m-HfO₂, N-on-O substitution, O site with 3 Hf ligands, mean bond length 2.08 Å, net spin moment 0 μB when the charge is +3 and 1 μB when it is +2, metastable geometry at charge +2; HISS (remark: one charge is never the lowest (negative U); a lower electronic state was found; such values missed their lab check); reorganisation energy λ for q = +3, starting at the q = +2 equilibrium geometry 2.30 eV; reorganisation energy λ for q = +2, starting at the q = +3 equilibrium geometry 4.36 eV
alpha-Al₂O₃, Br-on-O substitution, total magnetic moment 1 μB for q = 0 and 0 μB for q = -1; HSE06 (remark: one charge is never the lowest (negative U); from an extrapolated curve; such values missed their lab check); reorganisation energy λ for q = -1, starting at the q = 0 equilibrium geometry 1.59 eV; Huang–Rhys factor in charge state -1, starting from the geometry of charge state 0 23
Si-I, substitutional Re, total magnetic moment 1 μB for q = 0 and 0 μB for q = -1; HISS (remark: such values missed their lab check); reorganisation energy λ for q = 0, starting at the q = -1 equilibrium geometry 0.06 eV; Huang–Rhys factor in charge state 0, starting from the geometry of charge state -1 1.6; accepting-mode phonon energy ħΩ for charge state 0, along the 0/-1 configuration coordinate 38 meV; reorganisation energy λ for q = -1, starting at the q = 0 equilibrium geometry 0.06 eV; Huang–Rhys factor in charge state -1, starting from the geometry of charge state 0 1.6; accepting-mode phonon energy ħΩ for charge state -1, along the 0/-1 configuration coordinate 39 meV
quartz (SiO₂) (space group P3₂21), Fe interstitial defect, total spin moment of 3 μB in the -1 charge state and 2 μB in the -2 charge state, with a metastable structure in the -2 charge state; HISS (remark: such values missed their lab check); reorganisation energy λ for q = -1, starting at the q = -2 equilibrium geometry 1.52 eV